Calculated properties

- Ag₁₄Te in No. 129: r²SCAN+rVV10 (remark: with most of the surface rearranged) Wulff-shape surface energy Σγ_hkl A_hkl/ΣA_hkl 0.85 J m⁻², largest {hkl} Wulff area fraction 39 %, equilibrium morphology flatness 1.74, Wulff shape elongation 1, sphericity of the equilibrium crystal shape 0.88, E_f of a 5 nm nanoparticle 0.142 eV/atom